Calculated properties

Crystal	System	Functional	Mean bond length ⟨r⟩ of the stretching bonds [Å]
alpha-cristobalite SiO$_2$ (101) surface carrying 4.9 × 10¹⁴ single silanols/cm²	band of the Si-O stretch of OH bonded to Si (mixed with the motion of the slab's own bonds; the higher in wavenumber of 2 such; 2 modes per cell) at the reacting site before the step O-HfCl3* + N2H4 → O-HfCl2(NHNH2)* + HCl (earlier: HfCl4 binds at O-H and loses Cl as HCl), supercell cross-section 1.6 nm²	PBEsol	1.623